DFT results

Calculations on BaRh2Sb2 in I4/mmm with r2SCAN meta-GGA yield a volume of 25 Å³/atom.
Calculations on BiDy2LaO4TeTh in P4mm with HSE06 hybrid DFT yield a volume of 20 Å³/atom.
Calculations on CaBi2O4 in P1 with r2SCAN meta-GGA yield a volume of 17 Å³/atom.
With r2SCAN meta-GGA, we obtain for magnesium gallate in Imma a volume of 10 Å³/atom.